First-principles data

hydroxylated α-cristobalite SiO2(101) (single silanols, 4.9 OH/nm²), reaction O-H* + AlHMe2 → O-AlMe2* + H2 (first ligand exchange), calculated in a cell of 1.63 square nanometers by r2SCAN+rVV10 => ZPVE correction to ΔE‡ referenced to the adsorbed reactants -0.10 eV, zero-point energy correction to the transition-state energy relative to the separated reactants -0.01 eV, zero-point correction to the adsorption energy of the unreacted molecule 0.09 eV, zero-point contribution to the reaction energy, with reactants and products each at infinite separation -0.11 eV
(2×1)-reconstructed Si(100) surface with each dimer atom capped by a single H, etch step (*Si)2(*SiH)SiH + HCl(g) → (*Si)2SiHCl + *SiH2 (HCl breaking the Si-Si dimer bond; doped with P; P in place of a subsurface Si, two bonds from the site), computational cell spanning 1.18 nm² in the surface plane by r2SCAN+rVV10 (remark: a state is metallic, and so sensitive to the k-mesh) => barrier ZPE correction (referenced to the adsorbed initial state) -0.13 eV, ZPE correction to the transition-state energy relative to the separated reactants -0.11 eV, ΔZPE for reactant adsorption 0.02 eV